First-principles data

* WNbZrSnS₈ in P1̄: DFT-HSE06 lowest optical phonon at the zone centre (negative if imaginary) 37.65 cm⁻¹
* TiAgAu in I4mm: DFT-r2SCAN (remark: without LO-TO splitting) highest zone-center phonon 223 cm-1
* CaAuCuGe₂ in I4̄m2: SevenNet-0 (machine-learned potential) formation energy -0.41 eV/atom
* TaRuNiCu in Pmmm: HISS calculated band gap 0.00 eV